Calculated properties

When Zn3CdTe4 (P-43m) is calculated with PBE0 (remark: doubtful: it includes the strain energy of another functional's geometry), the energy of mixing from CdTe and ZnTe in the F-43m structure is 8.569 meV/atom.